With DFT-LDA, we obtain for La/H co-substituted polar orthorhombic HfO2, La at 6.25% of the cation sublattice and H at 3.12% of the anion sublattice (fully relaxed, one Hf30La2O62H2 SQS, uniform switching through the tetragonal P4_2/nmc structure) (remark: not checked against measurements; the tetragonal structure is distorted) a polarization switching barrier of 79.9 meV per formula unit, an energy difference between the reversed and initial states at fixed dopant positions of 39.3 meV per formula unit and a spontaneous polarisation along c, taken as half the switched charge of 50.9 μC/cm².
With DFT (PBEsol), we obtain for a single Ta adatom on Cu(111) under 1.5% of biaxial compression (remark: not checked against measurements) a minimum activation energy for surface diffusion by hopping of 0.050 eV.
Calculations on the reaction RhO* → Rh* + O* on Rh(100) with harmonic transition-state theory on r2SCAN+rVV10//rev-vdW-DF2 (remark: the same calculation in rev-vdW-DF2 missed its lab check on barriers) yield a log10 of the rate constant of the forward reaction in s⁻¹ at 200 °C of 10.4, a log10 of the rate constant of the forward reaction in s⁻¹ at 300 °C of 10.8, a log10 of the rate constant of the forward reaction in s⁻¹ at 400 °C of 11.2 and a 300 °C reverse rate constant per site at unit coverages, log10(k/s⁻¹) of 9.1.
Calculations on silicon (space group Fd-3m) substitutionally doped with indium to 3.9×10²⁰ atoms/cm³ (0.781 atomic percent) (periodic dopants in charge state q = 0, undoped lattice parameters from r2SCAN, w/o SOC) with HSE06 on r2SCAN geometries (remark: this method missed its lab check) yield a calculated ΔEg (undoped host, same hole density, jellium background) of -0.006 eV, an optical effective mass of the undoped host with the same number of holes in a jellium background of 0.348 m_0 and an unscreened ħω_p (undoped host, same hole concentration in jellium) of 1.24 eV.
Calculations on the reaction Al(CH3)3(g) → Al(CH3)2* + CH3* (dissociative adsorption; Al(CH3)2 goes to the N rest atom and CH3 to the Al adatom) at an adatom and the nearest rest atom (bare Al and bare N) on clean AlN(000-1)-2×2 with Al adatoms (1.00 nm² cell) with r2SCAN+rVV10 (remark: other bonds change too) yield a difference in zero-point energy between the product and the separated reactants (product minus reactants) of 0.01 eV.
Calculations on the vacancy-Mg pair (VO–MgZr) in m-O2Zr (charge +1, spin 1/2, on the O site with 3 Zr at a mean 2.09 Å, about C1 symmetry, nucleus: Zr with 7 O at 2.05 to 2.31 Å, 2.31 Å from the atom with the most spin) with hybrid DFT (HSE06) (remark: this charge is never the stable one; the isotropic part is numerically unsure by about 3 MHz; the isotropic part lacks core polarization) yield a smallest-magnitude principal value of the ⁹¹Zr hyperfine tensor of 8.08 MHz, a ⁹¹Zr principal hyperfine coupling constant of intermediate magnitude of 8.85 MHz and an A(⁹¹Zr) principal value (largest in magnitude) of 9.10 MHz.
Calculations on an O atom (bonded to 3 Ga; 3.82 Å from the defect) at an O vacancy holding one H (charge +1; as H on metal; the missing O was bonded to 2 Ga and 1 Zn; nearest metals Ga at 1.7 Å, Ga at 2.2 Å, Zn at 2.7 Å, Ga at 2.9 Å and Ga at 3.5 Å) in amorphous In-Ga-Zn-O (In:Ga:Zn = 1:4:1) with LAK on r2SCAN geometries (remark: such values missed their lab check; a learned potential made the glass) yield a ¹⁷O quadrupolar coupling constant C_Q of 5.50 MHz.
Calculations on BH2OC(CF3)(CHC(CF3)(O)) on Ir(100) with RPBE//rev-vdW-DF2 (remark: the same calculation in rev-vdW-DF2 missed its lab check; a lower, chelated state may have been missed; some starts fell apart, so it may be short-lived) yield an Ead (negative = bound) of 0.46 eV and an E_f vs. BH3(g), H2O(g), CH4(g), HF(g) and H2(g) of 10.50 eV.
With rev-vdW-DF2, we obtain for an ordered monolayer of the carboxylic acid C13H23F3O2 (R-COOH → RCOO* + ½ H2, R = 12,12,12-trifluorododecyl) on Co(0001) (clean surface) (molecular coverage 3.17 nm⁻², 1 per periodic cell) (remark: not checked against measurements; uncertain by about 0.2 μB) an adsorbate-induced shift in the spin moment of the FM slab of -0.1 μB per molecule.
Calculations on an extra oxygen atom in an interstitial position near the boundary between Al2O3 (amorphous) and MoS2 (monolayer) (d = 2.1 Å from interface 1 (a-Al2O3 side), Al_1O_1 neighbour shell at q = +2, Al_2H_1 at q = -2) with r2SCAN+rVV10 (remark: one site in one model; the defect moves or rebonds away from this site; its depth differs with its charge; the same calculation in HSE06 missed its lab check) yield a disproportionation energy U_eff for 2 D^q → D^(q+1) + D^(q−1), q = 0 of 1.50 eV.
Calculations on the Cu-Y pair (Cu_i–Y_Hf) in m-HfO2 (charge -2, atom: Y with 7 O at 2.15 to 2.36 Å, part of the defect) with HSE06 ΔSCF on r2SCAN geometries (remark: such values missed their lab check, which had only other elements) yield an Y 3d BE shift referenced to the yttrium-on-hafnium defect with charge -1 of -0.09 eV.
Calculations on an O atom (bonded to 1 In and 2 Ga; 2.48 Å from the defect) at interstitial H (charge +1; as a hydroxyl; nearest metals Ga at 2.4 Å, Ga at 2.5 Å, Ga at 2.5 Å, Ga at 2.6 Å and In at 3.2 Å) in amorphous In-Ga mixed oxide with a molar In-to-Ga ratio of 1:1 with HSE06 on r2SCAN geometries (remark: such values missed their lab check; a learned potential made the glass) yield a ¹⁷O quadrupolar coupling constant C_Q of 5.49 MHz.
With HISS, we obtain for B_i near the a-Al2O3/a-InGa3Zn2O8 interface (1.4 Å into the amorphous InGa3Zn2O8 from interface 2, bonded to 4 O at charge +3, bonded to 1 Ga + 2 O at charge +1, Fermi level at the VBM of amorphous InGa3Zn2O8, against α-rhombohedral B) (remark: one site in one model; includes a wider rearrangement of the stack; the defect moves or rebonds away from this site; not checked against measurements) a defect formation energy E_f for q = +1 of -4.41 eV.
With DFT (r2SCAN), we obtain for fluorine trapped by the titanium vacancy in CNTi2 (I41/amd) (F in a Ti vacancy surrounded by 5 Ti and 1 C, C host atoms displaced from ideal sites, vacancy creation included, F supplied from F2 gas, removed Ti to pure Ti) (remark: not checked against measurements) a dissolution energy neglecting zero-point vibrations of 2.72 eV and a heat of solution with zero-point correction of 2.74 eV.
Calculations on gaseous ZrH4 (name: zirconium tetrahydride) with PBE0-D3(BJ)//ωB97X-D3(BJ) yield an AEA of 0.95 eV.
With rev-vdW-DF2, we obtain for the reaction HCOOH* → CHOH* + O* on Mo(321) precovered with 9.0 CO per nm² (1.11 nm² cell) (remark: the layer has a lower arrangement that the search missed; the barrier may be too high, as the path starts above the reactants' lowest state; the layer rearranges into a higher form than its reference, and a lower one may exist; the search may have missed a lower arrangement of the layer) a breaking O-C bond distance at the TS of 1.82 Å, a magnitude of the TS imaginary frequency with the slab atoms held fixed of 373 cm-1, a q_ads(TS), net Bader charge of -1.07 e and a ZPE correction to the forward barrier of -0.06 eV.